Computed values

At the HSE06 level, V$_{\mathrm{Cs}}^{0}$ in CsPS$_3$ [Immm] (40-atom cell) (remark: doubtful: the k-mesh, or the interpolation on it, may be too coarse) shows a theoretical largest gap near E$_F$ of 2.962 eV.
According to GW (G0W0 from r2SCAN), vanadium incorporated on the Ta sublattice in thoreaulite (Ta$_2$SnO$_6$) (25% V) has a theoretical largest gap near E$_F$ of 2.778 eV and a theoretical energy separation between the highest filled and lowest empty states of 2.778 eV.